Crystal  Symmetry  System  Functional  Remark  Result  expt.
SrCu2SiS4  I-42m, tetragonal  Sb_Si, 1 in every 4 substituted  hybrid DFT (HSE06)  doubtful: it includes the strain energy of another functional's geometry  ΔE_sub 3.59 eV  -
ordered In0.875Ga0.125P0.875As0.125  Pm, monoclinic  V_In[0] (site 4 of 7), vs. pure elements, 32 atoms/cell  hybrid DFT (HSE06)  doubtful: it includes the strain energy of another functional's geometry  energy of formation 4.45 eV  -
RbSb  P21/c  -  hybrid DFT (HSE06)  -  calculated electronic band gap 1.17 eV  RbSb (phase not stated): band gap 0.88 eV
strontium selenite (SrSeO3)  P2_1/m, monoclinic  (100) surface plane, 8.4 Å slab  DFT (r2SCAN)  -  calculated lowest direct bandgap 4.378 eV  -